First-principles data

slab model of the orthorhombic Pca21 Hf0.5Zr0.5O2 (101) surface (free-standing, 8 cation layers), polar c axis, layer-by-layer Hf/Zr ordering, 4 adsorbed H2O per face per 37 Å² surface unit cell by r²SCAN+rVV10 (remark: this method missed its lab check; includes the effect of the field from its faces' net charge; it may have no barrier to the lower form; only metastable) => mean H2O uptake energy per molecule, relative to the adsorbate-free film (negative if downhill) -1.452 eV